Computed values

rSCAN gives TiZnAl$_{2}$ (I4/mmm, No. 139) a density of states within about 0.2 eV of the Fermi level of 0.758 states/eV per atom and a mean Fermi velocity of 4.122 10⁵ m/s.